DFT results

transition-state theory on optB88-vdW//r2SCAN+rVV10 (no better than guessing on published processes) run on clean Cu(111) compared with amorphous SiO2 with an OH density of 4.1 nm⁻², initial uptake of HfCl4 after the inhibitor bis(dimethylamino)dimethylsilane (100 Pa; a layer with a one-molecule gap in each cell wherever it stays), precursor supplied at 10 Pa (remark: r2SCAN+rVV10 missed its lab check on sticking probabilities; first steps on ideal surfaces, not a film's selectivity; one patch of a glass that a learned potential made; the limits are for a further step that takes 1 s or no time; the slab has a lower form; this approach missed its lab check on selectivity; uptake on SiO2 may be too high) finished: lower bound on the uptake rate on Cu(111) relative to that on SiO2 at 150 °C, as log10 = -8.0, lower bound on the uptake rate on Cu(111) relative to that on SiO2 at 250 °C, as log10 = -9.1, lower bound on the uptake rate on Cu(111) relative to that on SiO2 at 350 °C, as log10 = -9.6, log10(uptake rate on Cu(111) / uptake rate on SiO2) at 150 °C, upper limit = 0.1, log10(uptake rate on Cu(111) / uptake rate on SiO2) at 250 °C, upper limit = 0.5, log10(uptake rate on Cu(111) / uptake rate on SiO2) at 350 °C, upper limit = 1.0